We ran r2SCAN+rVV10 with HSE06 band edges on a Va_Cs center in monoclinic Cs2RbGe2Br7 in C2/m, No. 12 and found that its transition level above valence band (0/-1) is 0.01 eV and its transition level below conduction band (0/-1) is 1.76 eV.

We ran DFT-HSE06 on the (1 0 1) CaFe2O4-type CaGa2O4 surface (terminated by O (out of GaO), with O, Ga (out of GaO) and Ca beneath, from the bulk band edges) and found that its ionization potential is 8.4 eV.

We ran r2SCAN+U on the (1 1 -1) clinopyroxene NaMnGe2O6 surface (NaO-terminated, with Ge beneath) and found that its surface energy is 0.8 J/m².

We ran r2SCAN+rVV10 on the (1 1 1) monoclinic Ag2CdSnSe3S surface in Cm, No. 8 (Se-terminated, with Sn beneath, from the bulk band edges) and found that its electron affinity is 5.3 eV.

We ran r2SCAN with HSE06 band edges on S vacancy in skutterudite Co2Ge3S3 in R-3 (site 18f at 0.05 0.45 0.1, in the growth that favours it most) (remark: further charges may be stable) and found that its formation energy with Fermi level in mid gap is 2.36 eV.

We ran DFT-r2SCAN on a configurationally random alloy of Ti2Al0.75Sn0.25C in P63/mmc, No. 194 and found that its volume is 14 Å³ per atom.

We ran r2SCAN+rVV10 on orthorhombic Y3AlC3 in Pmma, No. 51 and found that its layer thickness between outermost nuclei is 9.89 Å, its layer spacing in the crystal is 9.96 Å and its shortest contact between layers is 3.27 Å.

We ran DFT-r2SCAN on the (0 0 1) monoclinic BaRuO4 surface in P21/c, No. 14 (terminated by a half layer of O, with Ba beneath) and found that its surface energy is 0.5 J/m².

We ran DFT-r2SCAN on the (111) surface of HfB12 in Fm-3m (ending in 3 B over Hf) and found that its work function is 5.3 eV.

We ran DFT-r2SCAN on a neutral Va_N center in orthorhombic ordered MgSn0.5Ge0.5N2 in Pmn21, No. 31 (4b position, fractional coordinates (0.23, 0.82, 0.11), nitrogen-rich conditions) and found that its defect formation energy is 2.6 eV.

When a dilute B_O center in rutile-type IrO2 is calculated with DFT-r2SCAN (remark: with a chemical potential of -1.42 eV for the replaced atom), the heat of solution from its element is 2.01 eV.

When a Va_Zn center in orthorhombic Zn2AlO2N in Cmc21, No. 36 (host decomposition products as atomic reservoirs) is calculated with r2SCAN with HSE06 band edges (remark: further charges may be stable), the formation energy with Fermi level at valence band top (charge -2) is 8.65 eV.